DFT results

crystal; space group; functional; net magnetic moment μ [μB per atom]
tetragonal CoHfInPd; P4/nmm; v2-sregTM; 0.3